Simulation summary

- isolated slab with 5 metal-atom layers built from bulk antipolar Pbca Hf₀.₅Zr₀.₅O₂ in the (010) orientation, indexed on a 10.0 × 5.2 × 5.1 Å cell, Hf and Zr in alternate planes, bare: one-shot HSE06 on r2SCAN+rVV10 orbitals and geometries (remark: not checked against measurements; it may have no barrier to the lower form; only metastable) specific surface energy (mean of both faces) 1.7 J m-2, E_rel (reference: bulk monoclinic P21/c) 579.0 meV per cation
- freestanding (101)-oriented rutile GeO₂ (P42/mnm) film 6 cation layers thick, 2×1 cell, with 2 × (O replaced by 2 F) on each face per 46 Å² cell: LDA on r2SCAN+rVV10 geometries (remark: not checked against measurements) specific surface energy (mean of both faces, relative to the crystal and free HF and H2O at 0 K) 0.7 J m-2, energy relative to the bulk rutile (P42/mnm) phase and free HF and H₂O at 0 K 167.7 meV per cation, total-energy change per oxygen atom of the bare film replaced by 2 F, with uptake of HF and release of H₂O (exothermic if negative) -1.805 eV, unsigned vacuum potential jump ΔV_vac between opposite faces 0.00 eV